First-principles data

GGA-PBE predicts that substitutional Zn on the Si site in CaGeSi (space group Cm) (1 in 12) has a lattice constant a of 6.847 Å, a unit-cell edge length b of 3.953 Å, a c-axis length of 5.717 Å, an average bond length at the dopant site (3 nearest neighbors) of 2.517 Å and a relative change in volume per atom of 0.890 %.
GGA-PBE predicts that the (010) face of LiAuAsCl (space group Pmmn) (7.1 Å film) has a work function of 4.8 eV.
GGA-PBE predicts that the (010) face of Be₃ZnSTeSe₂ (space group Cm) (3.8 Å film) has a CBM depth below vacuum of 3.8 eV.
GGA-PBEsol gives a neutral missing Mg atom in ordered Mg₀.₅Zn₀.₅O (space group Pmc2₁) (32-atom cell) a net spin magnetization integrated over the cell of 2 Bohr magnetons and a maximum local spin moment of 0.277 Bohr magnetons.